According to ωB97X-D3(BJ), gaseous MoO2ClBr (name: bromochlorodioxomolybdenum) has a Mo-O distance (center to ligand) of 1.656 Å, a Mo-Cl distance of 2.242 Å, a Mo-Br distance of 2.385 Å, a Br-Mo-Cl angle of 111 degrees, a Br-Mo-O angle of 109 degrees and a Cl-Mo-O angle of 110 degrees. At the ωB97X-D3(BJ) level, gaseous MoOS⁺ (doublet, cation of: oxosulfidomolybdenum) shows a Mo-O distance of 1.629 Å, a Mo-S distance of 2.060 Å and a O-Mo-S angle of 106 degrees. According to ωB97X-D3(BJ), gaseous MoO2S⁻ (doublet, anion of: dioxosulfidomolybdenum) has a Mo-O distance (center to ligand) of 1.714 Å, a Mo-S distance of 2.186 Å, a O-Mo-O angle of 118 degrees and a O-Mo-S angle of 121 degrees. According to ωB97X-D3(BJ), gaseous MoO2⁻ (quartet, anion of: molybdenum dioxide) has a Mo-O distance (center to ligand) of 1.736 Å and a O-Mo-O angle of 131 degrees. According to ωB97X-D3(BJ), an intermediate of the gas-phase reaction MoOF4 + HOSiH2OSiH2OH → MoO(OSiH2OSiH2OH)F3 + HF (singlet, whose only reacting bonds are the old H-O and the new H-F, off the path; path: proton relay through the neighboring OH; second reactant: a molecular model of a pair of neighbouring silanols; surface modeled: silica) has a Mo-O distance (bond that the reaction forms) of 2.41 Å, a Mo-O Mayer bond order (bond that the reaction forms) of 0.26, a H-F distance (bond that the reaction forms) of 0.95 Å, a H-F Mayer bond order (bond that the reaction forms) of 0.89, a H-O distance (bond that the reaction forms) of 3.67 Å and a H-O Mayer bond order (bond that the reaction forms) of 0.00. At the ωB97X-D3(BJ) level, gaseous MoO(NH2) (name: amidooxomolybdenum) shows a Mo-O distance of 1.669 Å, a Mo-N distance of 1.955 Å and a N-Mo-O angle of 132 degrees. At the ωB97X-D3(BJ) level, the transition state of the gas-phase oxygen transfer MoO2F2 + CO → MoOF2 + CO2 (along the triplet reaction coordinate) shows a Mo-O distance (breaking bond) of 1.95 Å, a Mo-O Mayer bond order (breaking bond) of 0.80, a C-O distance (forming bond) of 1.92 Å and a C-O Mayer bond order (forming bond) of 0.28. At the ωB97X-D3(BJ) level, the product complex of the gas-phase ligand exchange MoO2(acac)2 + Si2H6 → MoH(O)2(acac) + CH3C(O)CHC(CH3)OSiH2SiH3 (singlet; acac: acetylacetonate) shows a Mo-O distance (bond that the reaction breaks) of 4.32 Å, a Mo-O Mayer bond order (bond that the reaction breaks) of 0.00, a Si-H distance (bond that the reaction breaks) of 5.71 Å, a Si-H Mayer bond order (bond that the reaction breaks) of 0.00, a Mo-H distance (bond that the reaction forms) of 1.70 Å and a Mo-H Mayer bond order (bond that the reaction forms) of 0.92.